DD-RSH-CAM run on 2H-molybdenum(IV) selenide, F-for-Se substitution finished: distance from the F atom to its nearest neighbour, Mo (charge 0) = 2.13 Å, displacement of the F atom from the lattice site (charge 0) = 0.48 Å
DD-RSH-CAM run on rhombohedral molybdenum(IV) sulfide, F-for-S substitution, Wyckoff 3a site, 3-fold coordinated by Mo, mean neighbour distance 2.40 Å finished: distance from the F atom to its nearest neighbour, Mo (charge 0) = 2.13 Å, displacement of the F atom from the lattice site (charge 0) = 0.37 Å, distance from the F atom to its nearest neighbour, Mo (charge -1) = 2.08 Å, displacement of the F atom from the lattice site (charge -1) = 0.31 Å